At the DFT (PBEsol) level, S substituting for Mo at the metastable form of the coincidence interface of tetragonal MoSi2(110) with O-terminated α-quartz SiO2(0001) (one solute atom per 1.59 nm², matched at 9:7 surface cells, rotated by 19°, SiO2 strained by 4.4% and 4%) (remark: not checked against measurements; an idealized interface, with no sites tried inside the SiO2; the partner has distorted; the clean interface may be only metastable; the solute relaxes over 1 Å off that site) shows a segregation energy from a substitutional site in bulk MoSi2 (negative if bound) (most stable site) of -6.10 eV.

At the DFT (PBEsol) level, Cl_Si at the (103)[010] symmetric tilt grain boundary in C11b MoSi₂ (one solute atom per 0.99 nm²) (remark: not checked against measurements) shows a segregation energy from a substitutional site in bulk MoSi2 (negative if bound) (most stable site) of -1.21 eV.

At the DFT (r2SCAN) level, Cl substituting for Si at the coincidence interface of tetragonal MoSi2(110) with β-Si3N4(0001) (substituting on the most open Si site, one solute atom per 0.53 nm², matched at 3:1 surface cells, rotated by 29.9°, Si3N4 strained by 3.1% and 2.8%) (remark: not checked against measurements; an idealized interface, with no sites tried inside the Si3N4) shows a segregation energy from a substitutional site in bulk MoSi2 (negative if bound) of -2.87 eV.

According to DFT (r2SCAN), S_Si substitutional defect at the coincidence-site interface of tetragonal-phase MoSi₂(110) and N-terminated TiN(111) (substituting on the most compressed Si site, one solute atom per 0.71 nm², matched at 4:9 surface cells, rotated by 0.1°, TiN strained by 0.9% and 0.6%) (remark: not checked against measurements; an idealized interface, with no sites tried inside the TiN; the solute relaxes over 1 Å off that site) has a segregation energy from a substitutional site in bulk MoSi2 (negative if bound) of -0.81 eV.

At the RPBE level, S substituting for Mo at the coincidence interface of tetragonal MoSi2(110) with Ti(0001) (one solute atom per 0.71 nm², matched at 4:9 surface cells, rotated by 0.1°, Ti strained by 2.8% and 2.5%) (remark: not checked against measurements; an idealized interface, with no sites tried inside the Ti) shows a segregation energy from a substitutional site in bulk MoSi2 (negative if bound) (most stable site) of -3.98 eV.

At the DFT (PBEsol) level, P in place of Mo at the MoSi₂(110) (tetragonal) / TaN(0001) (WC-type, Ta-terminated) coincidence interface (one solute atom per 0.71 nm², matched at 4:9 surface cells, rotated by 0.1°, TaN strained by 2.8% and 2.5%) (remark: not checked against measurements; an idealized interface, with no sites tried inside the TaN) shows a segregation energy from a substitutional site in bulk MoSi2 (negative if bound) (most stable site) of -3.62 eV.

According to DFT (r2SCAN), S substituting for Si at the coincidence interface of tetragonal MoSi2(110) with N-terminated wurtzite AlN(000-1) (substituting on the most compressed Si site, one solute atom per 0.71 nm², matched at 4:9 surface cells, rotated by 0.1°, AlN strained by -2.8% and -3.1%) (remark: not checked against measurements; an idealized interface, with no sites tried inside the AlN) has a segregation energy from a substitutional site in bulk MoSi2 (negative if bound) of -1.18 eV.

At the r2SCAN+rVV10 level, S substituting for Si at the coincidence interface of tetragonal MoSi2(110) with two sheets of graphene (substituting on the most open Si site, one solute atom per 0.71 nm², matched at 4:13 surface cells, rotated by 13.9°, graphene strained by 2.1% and 1.8%) (remark: not checked against measurements; an idealized interface, with no sites tried inside the graphene; the solute relaxes over 1 Å off that site) shows a segregation energy from a substitutional site in bulk MoSi2 (negative if bound) of -2.00 eV.

At the RPBE level, Mo substituting for Si at the coincidence interface of tetragonal MoSi2(110) with Ru(0001) (one antisite atom per 1.24 nm², matched at 7:19 surface cells, rotated by 4.2°, Ru strained by 1.6% and 1.3%) (remark: not checked against measurements; an idealized interface, with no sites tried inside the Ru) shows a segregation energy from a substitutional site in bulk MoSi2 (negative if bound) (most stable site) of -2.64 eV.